Simulation summary

Q: What does PBE+D3 give for high quartz (SiO2)?
A: The energy difference ΔE with respect to the P3221 phase is 16.04 meV per atom.

Q: What does rSCAN give for rocksalt HgTe (rock-salt (B1) input geometry) (remark: doubtful: it includes the strain energy of another functional's geometry)?
A: The energy difference ΔE with respect to the P3221 phase is 106.5 meV per atom.

Task: estimate the GGA-PBE result for rock-salt HgS (Fm-3m) (remark: doubtful: it includes the strain energy of another functional's geometry).
Answer: energy difference ΔE with respect to the P3221 phase 151.3 meV per atom

Q: What does CHGNet 0.3.0 (machine-learned potential) give for Se (Pm-3m) (remark: doubtful: it includes the strain energy of another functional's geometry)?
A: The energy difference ΔE with respect to the P3221 phase is 254.9 meV per atom.